Simulation summary

Crystal	Symmetry	System	Functional	Remark	Lowest stable charge [e]
o-HfO₂	Pca2₁, no. 29	Si at the Hf position next to the O self-interstitial (Si_{Hf}–Oᵢ)	HSE06	some electrons of Si_Hf–O_i(-4) may be the host's own; shallow levels aren't counted	-4
alpha-Al₂O₃	R3̄c, no. 167	F at the O position next to Zr at the Al position (F_{O}–Zr_{Al})	HSE06	some electrons of F_O–Zr_Al(-3) may be the host's own; shallow levels aren't counted	-3